Simulation summary

ordered YIn1.5Ga1.5P4 (space group #156) by DFT (r2SCAN) => harmonic mean of the directional hole effective masses 0.328 m_e
MgZn2Te3 (space group Cmc21) by DFT (r2SCAN) => average volume per atom 30.3 A^3/atom